* Si$_4$CGe$_3$ (#38), -3% uniaxial strain parallel to [100]: vdW-DF-cx calculated band gap 0.00 eV
* ordered CaZr$_{0.5}$Ti$_{0.5}$O$_3$ (#87): BLYP (remark: doubtful) m$_h$* (harmonic average over directions) 0.783 m0
* half-Heusler TiPtSn: GW (G0W0@PBE) calculated minimum vertical band gap 1.780 eV
* Ti$_3$Nb$_3$SnSb (#146): PET-OMat-S (machine-learned potential) minimum optical phonon frequency ω$_{min}$ at the Γ point (imaginary modes negative) 86.08 cm-1
* ScCu2 (I4/mmm): WC density of states N(E) averaged over approximately E$_F$ ± 0.2 eV 0.389 states/eV per atom, average Fermi velocity 5.001 10⁵ m/s
* ScInN2 (C2/m), -0.8% biaxial strain in the (001) plane: DFT-PBEsol m$_e$* 0.38 m0
* AgTl (#123), in the unit cell of AgCd: PET-OMat-S (machine-learned potential) (remark: doubtful: it relaxed to a cell whose proportions differ from the given one's by over 8%) incompressibility 106 GPa
* Cu$_2$CdSnO$_4$ (#12): MACE-MPA-0 (machine-learned potential) (remark: without LO-TO splitting) maximum zone-center phonon frequency (no LO-TO splitting) 586 cm-1